Computed values

- gas-phase reaction HfF2(OH)2 → HfF(OH)2 + F: ωB97M-V//PBE0-D3(BJ) (remark: not checked against measurements) bond dissociation enthalpy at 298 K 665.8 kJ/mol, Gibbs energy of reaction at 298 K and 1 bar 626 kJ/mol, Gibbs energy of reaction at 500 K and 1 bar 599 kJ/mol, Gibbs energy of reaction at 700 K and 1 bar 573 kJ/mol
- gas-phase reaction Pd(mmp)2 → Pd(mmp) + mmp, mmp: 1-methoxy-2-methyl-2-propoxo: ωB97M-V//PBE0-D3(BJ) (remark: not checked against measurements; unsure, as CCSD(T) disagrees) bond dissociation enthalpy at 298 K 308.5 kJ/mol, Gibbs energy of reaction at 298 K and 1 bar 236 kJ/mol, Gibbs energy of reaction at 500 K and 1 bar 185 kJ/mol, Gibbs energy of reaction at 700 K and 1 bar 135 kJ/mol